Computed values

formula & space group & case & theory & remark & result \\
\hline
YTaO4 & I-4m2 & - & DFT-LDA & doubtful & CBM effective mass 0.47 m_e \\
NiTi2 & Fm-3m & - & DFT (PBE) & doubtful & average electron speed at the Fermi level 1.959 10⁵ m/s \\
B2 CoAl & Pm-3m & (001) plane strained biaxially by -1% & DFT (PBE) & - & V/N 11 Å^3/atom \\
Ta2Nb4C3 & P-3m1 & uniaxial strain ∥ [1-100]: -0.75% & DFT (PBE) & - & a-axis length 3.115 Å; c-axis lattice parameter 14.97 Å; ρ 10.11 g/cc; ⟨dNN⟩ 2.188 Å; min. Ta–1NN distance 2.186 Å; longest Ta–neighbour distance in the first coordination sphere 2.195 Å \\
Li3Ta2NbO9 & P-3m1 & - & SevenNet-l3i5 (machine-learned potential) & - & V/N 13 Å^3/atom \\
In4PN3 & P-43m & - & DFT (PBE) & doubtful & Hill shear modulus 35.48 GPa; E_VRH 95.01 GPa; elastic constant C11 127.7 GPa; elastic constant C12 83.74 GPa; elastic constant C44 48.91 GPa; Poisson's ratio (Voigt–Reuss–Hill average) 0.339 \\
beta-Sn3N4 & - & - & MACE-MPA-0 (machine-learned potential) & without LO-TO splitting & highest-frequency Γ mode without LO–TO splitting 705 cm-1 \\
Heusler FeCo2In & Fm-3m & uniaxial strain ∥ [111]: -2% & DFT (PBEsol) & - & average electron speed at the Fermi level 5.673 10⁵ m/s; largest local spin magnetic moment μ_spin 2.784 μB; E(ε) − E(0) 4.474 meV per atom; uniaxial normal stress (compression negative) -5.725 GPa \\
V2MoO8 & - & two-dimensional structure, uniaxially strained by +1% along a shortest lattice vector, transverse dimensions unchanged & r2SCAN meta-GGA & - & ⟨dNN⟩ 1.712 Å; distance between the outermost atomic planes 4.291 Å; min. O–1NN distance 1.561 Å; longest O–neighbour distance in the first coordination sphere 1.968 Å \\
Y2HfGeO7 & Cm & - & DFT (PBEsol) & - & a-axis length 6.871 Å; length of lattice vector b 9.252 Å; c-axis lattice parameter 5.287 Å; ρ 5.448 g/cc; ⟨dNN⟩ 1.918 Å; angle between the a and c axes of the conventional cell 101.2 ° \\
Ag2CuIn & P-6m2 & pressure: 4 GPa & r2SCAN+rVV10 & doubtful & density of states N(E) averaged over approximately EF ± 0.2 eV 0.222 states/eV per atom \\
In3P2As & Cm & -3% biaxial strain in (001), no Poisson relaxation & GFN1-xTB (tight binding) & - & E(ε) − E(0) 23.14 meV per atom; average of the two in-plane principal stresses (tension taken as positive) -4.817 GPa \\